DFT results

amorphous indium gallium oxide with an atomic In:Ga ratio of 1:1, O atom (neighbours Ga at 1.84 Å (which has 2 O), Ga at 1.86 Å (4 O), In at 2.15 Å (6 O); 2.94 Å from the defect) at an O vacancy holding one H (charge 0; as H on metal; the missing O was bonded to 3 In and 1 Ga; nearest metals Ga at 1.7 Å, In at 2.2 Å, In at 2.7 Å, In at 2.8 Å and Ga at 3.5 Å) by HSE06 on r2SCAN geometries (remark: not checked against measurements; a learned potential made the glass; this form is never the stable one in HSE06) => isotropic ¹⁷O hyperfine coupling -72.5 MHz, principal ¹⁷O hyperfine value (smallest in size) -62.5 MHz, principal ¹⁷O hyperfine value (middle in size) -63.1 MHz, principal ¹⁷O hyperfine value (largest in size) -92.0 MHz
amorphous In-Ga-Zn oxide (In:Ga:Zn = 3:1:1), O atom (neighbours Ga at 1.92 Å (which has 3 O), Zn at 1.96 Å (4 O), In at 2.06 Å (5 O), In at 2.31 Å (5 O); 2.42 Å from the defect) at an O vacancy with one H 2.9 Å away (charge 0; as H on metal; the missing O was bonded to 2 In, 1 Ga and 1 Zn; the metals nearest to the vacant site are Ga at 1.6 Å, In at 2.2 Å, In at 2.3 Å, Zn at 2.4 Å and Ga at 3.2 Å) by HSE06 on r2SCAN geometries (remark: not checked against measurements; a learned potential made the glass; the structure isn't a minimum in HSE06; it may ionize in a larger cell; this form is never the stable one in HSE06) => isotropic ¹⁷O hyperfine coupling -66.5 MHz, principal ¹⁷O hyperfine value (smallest in size) -52.3 MHz, principal ¹⁷O hyperfine value (middle in size) -52.4 MHz, principal ¹⁷O hyperfine value (largest in size) -94.7 MHz
non-crystalline In–Ga–Zn oxide with [In]:[Ga]:[Zn] = 1:2:1, O atom (neighbours Ga at 1.83 Å (which has 3 O), Ga at 1.88 Å (4 O), Ga at 2.00 Å (5 O); 2.79 Å from the defect) at an O vacancy (charge +1; the missing O was bonded to 3 Ga; nearest metals Ga at 1.8 Å, Ga at 1.9 Å, Ga at 2.2 Å, Zn at 2.8 Å and Ga at 3.5 Å) by HSE06 on r2SCAN geometries (remark: not checked against measurements; a learned potential made the glass; this form is never the stable one in HSE06) => isotropic ¹⁷O hyperfine coupling -52.6 MHz, principal ¹⁷O hyperfine value (smallest in size) -40.6 MHz, principal ¹⁷O hyperfine value (middle in size) -41.2 MHz, principal ¹⁷O hyperfine value (largest in size) -76.0 MHz
reduced-density amorphous InGaZnO4 (ρ = 5.24 g cm⁻³), O atom (neighbours Ga at 1.96 Å (which has 5 O), In at 2.08 Å (5 O), In at 2.14 Å (4 O); 3.33 Å from the defect) at an O vacancy holding one H (charge 0; as H on metal; the missing O was bonded to 2 In and 1 Ga; nearest metals Ga at 2.0 Å, In at 2.3 Å, In at 2.9 Å, Ga at 3.0 Å and In at 3.5 Å) by HSE06 on r2SCAN geometries (remark: not checked against measurements; a learned potential made the glass; it may ionize in a larger cell; this form is never the stable one in HSE06) => isotropic ¹⁷O hyperfine coupling -54.2 MHz, principal ¹⁷O hyperfine value (smallest in size) -41.6 MHz, principal ¹⁷O hyperfine value (middle in size) -42.1 MHz, principal ¹⁷O hyperfine value (largest in size) -78.9 MHz
non-crystalline In–Ga–Zn oxide with [In]:[Ga]:[Zn] = 10:1:1, O atom (neighbours Zn at 1.92 Å (which has 4 O), Ga at 1.94 Å (4 O), In at 2.24 Å (4 O), In at 2.28 Å (5 O); 3.47 Å from the defect) at an O vacancy holding one H (charge 0; as H on metal; the missing O was bonded to 2 In and 1 Ga; nearest metals In at 2.1 Å, Ga at 2.2 Å, In at 2.4 Å, Zn at 3.8 Å and In at 3.9 Å) by LAK on r2SCAN geometries (remark: not checked against measurements; a learned potential made the glass; it may ionize in a larger cell; this form is never the stable one in HSE06) => isotropic ¹⁷O hyperfine coupling -69.7 MHz, principal ¹⁷O hyperfine value (smallest in size) -57.6 MHz, principal ¹⁷O hyperfine value (middle in size) -57.9 MHz, principal ¹⁷O hyperfine value (largest in size) -93.7 MHz
amorphous-phase Ga2O3, O atom (neighbours Ga at 1.89 Å (which has 4 O), Ga at 1.97 Å (4 O), Ga at 2.02 Å (4 O); 2.01 Å from the defect) at an O vacancy (charge +1; the missing O was bonded to 3 Ga; nearest metals Ga at 1.9 Å, Ga at 2.2 Å, Ga at 3.1 Å, Ga at 3.1 Å and Ga at 3.2 Å) by r²SCAN (remark: not checked against measurements; a learned potential made the glass; this form is never the stable one in HSE06) => isotropic ¹⁷O hyperfine coupling -106 MHz, principal ¹⁷O hyperfine value (smallest in size) -91.0 MHz, principal ¹⁷O hyperfine value (middle in size) -91.0 MHz, principal ¹⁷O hyperfine value (largest in size) -136 MHz
amorphous Ga-Zn oxide (Ga:Zn = 1:5), O atom (neighbours Zn at 1.82 Å (which has 3 O), Zn at 1.94 Å (4 O), Zn at 1.94 Å (4 O); 3.07 Å from the defect) at an O vacancy with one H 2.4 Å away (charge 0; as H on metal; the missing O was bonded to 1 Ga and 3 Zn; the metals nearest to the vacant site are Ga at 1.7 Å, Zn at 2.1 Å, Zn at 2.1 Å, Zn at 2.5 Å and Ga at 3.2 Å) by LAK on r2SCAN geometries (remark: not checked against measurements; a learned potential made the glass; this form is never the stable one in HSE06) => isotropic ¹⁷O hyperfine coupling -37.9 MHz, principal ¹⁷O hyperfine value (smallest in size) -27.8 MHz, principal ¹⁷O hyperfine value (middle in size) -28.3 MHz, principal ¹⁷O hyperfine value (largest in size) -57.5 MHz
non-crystalline In–Ga–Zn oxide with [In]:[Ga]:[Zn] = 4:2:3, O atom (neighbours In at 2.06 Å (which has 3 O), In at 2.15 Å (6 O), In at 2.18 Å (5 O), In at 2.23 Å (5 O); 4.28 Å from the defect) at an O vacancy holding one H (charge 0; as H on metal; the missing O was bonded to 2 In and 1 Zn; nearest metals Zn at 1.8 Å, In at 1.8 Å, In at 3.3 Å, Ga at 3.5 Å and In at 3.5 Å) by r²SCAN (remark: not checked against measurements; a learned potential made the glass; it may ionize in a larger cell; this form is never the stable one in HSE06) => isotropic ¹⁷O hyperfine coupling -81.0 MHz, principal ¹⁷O hyperfine value (smallest in size) -69.0 MHz, principal ¹⁷O hyperfine value (middle in size) -69.0 MHz, principal ¹⁷O hyperfine value (largest in size) -104 MHz
non-crystalline In–Ga–Zn oxide with [In]:[Ga]:[Zn] = 1:1:4, O atom (neighbours Zn at 1.90 Å (which has 4 O), Zn at 1.95 Å (4 O), Zn at 1.95 Å (3 O), Zn at 2.11 Å (4 O); 3.54 Å from the defect) at an O vacancy (charge +1; the missing O was bonded to 4 Zn; nearest metals Zn at 1.8 Å, Zn at 2.1 Å, Zn at 3.1 Å, Zn at 3.2 Å and In at 3.4 Å) by HSE06 on r2SCAN geometries (remark: not checked against measurements; a learned potential made the glass; it may ionize in a larger cell; this form is never the stable one in HSE06) => isotropic ¹⁷O hyperfine coupling -46.5 MHz, principal ¹⁷O hyperfine value (smallest in size) -37.9 MHz, principal ¹⁷O hyperfine value (middle in size) -38.1 MHz, principal ¹⁷O hyperfine value (largest in size) -63.6 MHz
amorphous In-Ga-Zn oxide (In:Ga:Zn = 3:1:2), O atom (neighbours Zn at 1.98 Å (which has 4 O), Zn at 2.08 Å (4 O), In at 2.14 Å (3 O), In at 2.21 Å (6 O); 3.0 Å from the defect) at an O vacancy holding one H (charge 0; as H on metal; the missing O was bonded to 2 In and 1 Ga; nearest metals Ga at 1.8 Å, In at 2.4 Å, In at 2.5 Å, Ga at 3.1 Å and Zn at 3.2 Å) by r²SCAN (remark: not checked against measurements; a learned potential made the glass; it may ionize in a larger cell; this form is never the stable one in HSE06) => isotropic ¹⁷O hyperfine coupling -38.3 MHz, principal ¹⁷O hyperfine value (smallest in size) -29.3 MHz, principal ¹⁷O hyperfine value (middle in size) -29.6 MHz, principal ¹⁷O hyperfine value (largest in size) -55.9 MHz
amorphous indium zinc oxide with an atomic In:Zn ratio of 2:1, O atom (neighbours In at 2.10 Å (which has 6 O), In at 2.11 Å (6 O), Zn at 2.14 Å (5 O), In at 2.18 Å (4 O); 2.85 Å from the defect) at an O vacancy holding one H (charge 0; as H on metal; the missing O was bonded to 2 In and 1 Zn; nearest metals In at 2.1 Å, In at 2.2 Å, Zn at 2.8 Å, In at 3.5 Å and Zn at 3.7 Å) by r²SCAN (remark: not checked against measurements; a learned potential made the glass; it may ionize in a larger cell; this form is never the stable one in HSE06) => isotropic ¹⁷O hyperfine coupling -76.0 MHz, principal ¹⁷O hyperfine value (smallest in size) -65.0 MHz, principal ¹⁷O hyperfine value (middle in size) -65.0 MHz, principal ¹⁷O hyperfine value (largest in size) -99.0 MHz
amorphous gallium zinc oxide with an atomic Ga:Zn ratio of 2:1, O atom (neighbours Ga at 1.87 Å (which has 4 O), Ga at 1.90 Å (5 O), Ga at 1.91 Å (3 O); 4.31 Å from the defect) at an O vacancy holding one H (charge 0; as H on metal; the missing O was bonded to 2 Ga and 2 Zn; nearest metals Zn at 1.9 Å, Ga at 2.0 Å, Zn at 2.4 Å, Ga at 2.4 Å and Zn at 3.4 Å) by LAK on r2SCAN geometries (remark: not checked against measurements; a learned potential made the glass; it may ionize in a larger cell; this form is never the stable one in HSE06) => isotropic ¹⁷O hyperfine coupling -127 MHz, principal ¹⁷O hyperfine value (smallest in size) -113 MHz, principal ¹⁷O hyperfine value (middle in size) -113 MHz, principal ¹⁷O hyperfine value (largest in size) -154 MHz
amorphous Ga-Zn oxide (Ga:Zn = 1:2), O atom (neighbours Ga at 1.88 Å (which has 3 O), Zn at 1.93 Å (4 O), Zn at 2.00 Å (5 O), Zn at 2.09 Å (4 O); 2.92 Å from the defect) at an O vacancy holding one H (charge 0; as H on metal; the missing O was bonded to 1 Ga and 2 Zn; nearest metals Zn at 1.7 Å, Ga at 1.9 Å, Zn at 2.3 Å, Zn at 3.2 Å and Zn at 3.4 Å) by r²SCAN (remark: not checked against measurements; a learned potential made the glass; it may ionize in a larger cell; this form is never the stable one in HSE06) => isotropic ¹⁷O hyperfine coupling -66.0 MHz, principal ¹⁷O hyperfine value (smallest in size) -56.8 MHz, principal ¹⁷O hyperfine value (middle in size) -57.1 MHz, principal ¹⁷O hyperfine value (largest in size) -84.2 MHz
amorphous In-Ga oxide (In:Ga = 1:5), O atom (neighbours Ga at 1.89 Å (which has 3 O), Ga at 1.90 Å (5 O), Ga at 1.93 Å (5 O); 2.57 Å from the defect) at an O vacancy with one H 2.1 Å away (charge 0; as H on metal; the missing O was bonded to 3 Ga; the metals nearest to the vacant site are Ga at 1.7 Å, Ga at 2.2 Å, Ga at 2.4 Å, Ga at 3.2 Å and Ga at 3.4 Å) by HSE06 on r2SCAN geometries (remark: not checked against measurements; a learned potential made the glass; this form is never the stable one in HSE06) => isotropic ¹⁷O hyperfine coupling -64.6 MHz, principal ¹⁷O hyperfine value (smallest in size) -50.9 MHz, principal ¹⁷O hyperfine value (middle in size) -51.5 MHz, principal ¹⁷O hyperfine value (largest in size) -91.4 MHz
non-crystalline In–Ga–Zn oxide with [In]:[Ga]:[Zn] = 2:3:1, O atom (neighbours In at 2.06 Å (which has 6 O), In at 2.09 Å (4 O), In at 2.12 Å (6 O); 3.33 Å from the defect) at an O vacancy with one H 4.0 Å away (charge 0; as H on metal; the missing O was bonded to 2 In and 2 Ga; the metals nearest to the vacant site are In at 1.7 Å, Zn at 1.8 Å, Ga at 2.2 Å, Ga at 3.2 Å and Ga at 3.6 Å) by r²SCAN (remark: not checked against measurements; a learned potential made the glass; it may ionize in a larger cell; this form is never the stable one in HSE06) => isotropic ¹⁷O hyperfine coupling -55.0 MHz, principal ¹⁷O hyperfine value (smallest in size) -45.0 MHz, principal ¹⁷O hyperfine value (middle in size) -45.2 MHz, principal ¹⁷O hyperfine value (largest in size) -74.8 MHz
amorphous indium gallium oxide with an atomic In:Ga ratio of 3:1, O atom (neighbours Ga at 1.89 Å (which has 4 O), Ga at 1.91 Å (3 O), In at 2.38 Å (6 O), In at 2.44 Å (7 O); 3.16 Å from the defect) at an O vacancy with one H 2.6 Å away (charge 0; as H on metal; the missing O was bonded to 2 In and 1 Ga; the metals nearest to the vacant site are Ga at 1.9 Å, In at 2.3 Å, In at 2.3 Å, Ga at 3.0 Å and In at 3.4 Å) by r²SCAN (remark: not checked against measurements; a learned potential made the glass; this form is never the stable one in HSE06) => isotropic ¹⁷O hyperfine coupling -39.8 MHz, principal ¹⁷O hyperfine value (smallest in size) -29.5 MHz, principal ¹⁷O hyperfine value (middle in size) -29.6 MHz, principal ¹⁷O hyperfine value (largest in size) -60.4 MHz